DFT results

Compound  Symmetry  Case  Functional  Remark  Result
Si(100)-(2×1), with one F on each dimer atom  -  etch step F2(g) → F (on a further Si) + F (on the site's neighbour Ge and the site's own Si), with the surface's Ge-Si (the named bond) parted (the first reaction of F2 near the Si-Ge back bond of (*Ge)(*Si)(*SiF)SiF; Ge in place of one of the site's Si neighbours), 1.18 nm² cell  r2SCAN+rVV10  not checked against measurements  adsorption energy before reaction (negative if bound) -0.19 eV; reaction energy (from the separated reactants to the product) -5.87 eV
Si$_{0.5}$Ge$_{0.5}$(100) with OH on the Si end and H on the Ge end of every dimer, alternating sides along the dimer row  -  reaction O-H* + Si2Cl6 → O-Si(SiCl3)Cl2* + HCl (first ligand exchange; SiCl3 = trichlorosilyl), surface cell area 1.22 nm²  rev-vdW-DF2//r2SCAN+rVV10  not checked against measurements; one random arrangement of the alloy  adsorption energy before reaction (negative if bound) -0.50 eV; reaction energy (from the separated reactants to the separated products) -0.58 eV; reaction energy (from the separated reactants to the separated products, at the best site found) -0.66 eV; reaction energy (from the separated reactants to the adsorbed products, before desorption) -0.80 eV; desorption energy of the gaseous product 0.22 eV
alpha-quartz germania  P3$_1$21  Ge-site B ($\mathrm{B_{Ge}}$), charge -1, C2 symmetry, local vibrational mode: the 2nd highest of 4, in a phonon gap  RPBE at r2SCAN's lattice  its lab check passed, but had no case like this  harmonic wavenumber 752 cm-1
Nb4N3  I4/mmm  dissolved Pt, rich limits set by the pure elements or spontaneous vacancies, ignoring other compounds  PBEsol on r2SCAN geometries  not checked against measurements  equilibrium activation energy of diffusion as an interstitial, from its most stable site (Nb-rich) 4.19 eV; equilibrium activation energy of diffusion as an interstitial, from its most stable site (N-rich) 6.23 eV
amorphous InGaZnO$_4$ with a surface OH density of 6.9 nm⁻²  -  band of the O-H stretch of hydrogen-bonded OH bonded to Ga and In (one mode per cell) at the reacting site after the step O-H* + O-MoO2Cl* → (O)2MoO2* + HCl (earlier: MoO2Cl2 binds at O-H and loses Cl as HCl), 1.2 nm² supercell  r2SCAN+rVV10  one small patch, and a learned potential made the glass; the product may have lower forms  mean length of the stretching bonds 0.981 Å; Cartesian force constant between the bond's two atoms (along the bond) 41.6 eV/Å²; hydrogen-bond length from H to O 1.92 Å
fluorinated bixbyite-type In$_2$O$_3$(111) with a bridging F density of 3.4 nm⁻²  -  recoil ejection of F from the surface, PKA: outermost F, 2 F-In bonds to the surface, recoil energy 9.617 eV at polar angle 50° from the outward normal, random unblocked azimuth, 1.78 nm² cell, 0 K, single MD trajectory  r2SCAN molecular dynamics  -  kinetic energy of the F along the normal (at 8.27 fs) 3.58 eV; kinetic energy of the F along the normal (at 16.97 fs) 2.64 eV; kinetic energy of the F along the normal (at 28.74 fs) 1.57 eV; kinetic energy of the F along the normal (at 41.97 fs) 1.07 eV; kinetic energy of the F along the normal (at 58.73 fs) 0.84 eV
H$_3$PO$_4$-mediated Hf–O bond scission in the HfO$_2$ model cluster Hf(OH)$_3$-OHf(OH)$_3$ in water  -  2 added explicit waters, c(etchant) = 1 mol/L, via initial addition of the new group to the metal  r2SCAN-D4/SMD//B3LYP-D4  this method missed its lab check; in ωB97M-V/SMD it lies below a neighboring minimum, so is no barrier from that side; includes the metal's uptake of water; the metal may hold too few waters; forms with a further bridge, which can be much lower, were left out  Gibbs energy of the second transition state relative to the separated reactants (H transfer, 25 °C) -89.2 kJ/mol; Gibbs energy of the fourth transition state relative to the separated reactants (Hf-O forms, 25 °C) -130.4 kJ/mol
one Y atom on a free-standing InSe monolayer missing one Se atom from its upper face  -  -  RPBE on r2SCAN+rVV10 geometries  the same calculation in r2SCAN+rVV10 missed its lab check; a lower state that displaces an atom of the sheet isn't counted  binding energy (at its deepest site, against the free atom, positive if bound) 3.30 eV; energy relative to an adatom on the pristine sheet (at its deepest site) -0.27 eV